bare Ta(110) slab, S atom (bonded to H and C, and to 2 Ta of the surface) of intact adsorbed EtSH, 0.81 nm⁻² coverage; r2SCAN ΔSCF on r2SCAN+rVV10 geometries (remark: not checked against measurements; at best metastable, as a reacted form is lower); core-level S 2p3/2 binding-energy shift (relative to S bonded to H and C in gaseous EtSH, after adding the adsorbate-free surface's work function): -0.50 eV; initial-state part of the S 2p3/2 shift (relative to S bonded to H and C in gaseous EtSH, after adding the adsorbate-free surface's work function): 2.81 eV; final-state (screening) part of the S 2p3/2 shift (relative to S bonded to H and C in gaseous EtSH, after adding the adsorbate-free surface's work function): -3.31 eV
hydroxylated m-HfO2(-111) slab with 2.3 singly coordinated and 2.3 bridge-bonded OH groups per nm² of surface, S atom (bonded to 2 O, and to O of the surface) of intact adsorbed SO2, 0.76 nm⁻² coverage; PBEsol ΔSCF on r2SCAN+rVV10 geometries (remark: not checked against measurements; less sure, as electrons probably drifted into a level that the hole pulls down); S 2p3/2 chemical shift referenced to the sulfur atom bonded to 2 O in the free SO2 molecule: -2.36 eV
bare Co(0001), S atom (in F2S; bonded to 2 F, and to 3 Co of the surface) of reacted SF4 (split into F2S (on Co) and 2 × F (on Co)), coverage 1.19 per nm²; PBEsol ΔSCF on r2SCAN+rVV10 geometries (remark: not checked against measurements; other products may be lower); XPS chemical shift of S 2p3/2 vs. S bonded to 4 F in SF4(g) (adsorbate-free surface work function added): -7.31 eV
hydroxylated α-Al2O3(1-102) surface with 4.1 terminal and 4.1 bridging OH groups per nm², S atom (in SH; bonded to H, and to Al of the surface; accepting an H bond from O) of reacted H2S (split into SH (on Al) and H (on O)), 0.82 nm⁻² coverage; HSE06 ΔSCF on r2SCAN+rVV10 geometries (remark: not checked against measurements; other products may be lower); S 2p3/2 chemical shift referenced to the sulfur atom bonded to 2 H in the free H2S molecule: -3.52 eV
bare GaN(10-10), S atom (bonded to H and C, and to Ga of the surface) of intact adsorbed EtSH, coverage 1.01 per nm²; r2SCAN ΔSCF on r2SCAN+rVV10 geometries (remark: not checked against measurements; at best metastable, as a reacted form is lower); S 2p3/2 core-level shift relative to S bonded to H and C in gas-phase ethanethiol: 0.26 eV; initial-state part of the S 2p3/2 shift (relative to S bonded to H and C in gaseous EtSH): 2.19 eV; final-state (screening) part of the S 2p3/2 shift (relative to S bonded to H and C in gaseous EtSH): -1.93 eV
uncovered, distorted (100) face of TaN in its cubic phase, S atom (bonded to 2 C, and to Ta of the surface) of intact adsorbed thiophene, 0.65 nm⁻² coverage; RPBE ΔSCF on r2SCAN+rVV10 geometries (remark: not checked against measurements; the thin slab distorts; the surface is metastable, as it has a lower form; the slab is probably too thin, so it may be 0.4 eV off); core-level S 2p3/2 binding-energy shift (relative to S bonded to 2 C in gaseous thiophene, after adding the adsorbate-free surface's work function): -3.20 eV